CdS₂Zn [P3m1] by PET-OMAD-S+D3(BJ) (machine-learned potential) => cell volume per atom 21 Å3/atom
AsBGaSb [Pmm2] by DFT-PBE => cell volume per atom 21 Å3/atom